4H-SiC (space group P63mc), vanadium (V, which isn't a vacancy) on Si's site next to interstitial F, 4H polytype, charge +1, spin 1/2, on the quasi-cubic site of Si, about C1 symmetry, nucleus: C with 4 Si at 1.96 to 1.98 Å and 1 V at 2.14 Å, 2.14 Å from the atom with the most spin | PBEsol on HSE06 geometries | ¹³C Fermi contact term a -6.23 MHz | anisotropic ¹³C HFC A_aniso (A∥ = A_iso + 2A_aniso) 4.24 MHz | spin-up minus spin-down electron count in the atom's Voronoi cell 0.045 electrons